DFT results

compound, case, theory, remark, "ICOHP_avg of unbroken back bonds to Ni and Si (pre-modification, surface Si that bonds to 1 added F) [eV]", "average ICOHP of intact back bonds to Ni and Si after modification, for surface Si bonded to 1 added F [eV]"
surface formed by adsorbing 10.6 F per nm² on clean NiSi(010) (Miller indices in the Pnma cell whose shortest axis is b), 1.13 nm² surface cell, r2SCAN+rVV10, "a rebuilt layer, which a real surface needn't reach; from a provisional projection; the starting surface has a lower form", -2.10, -2.44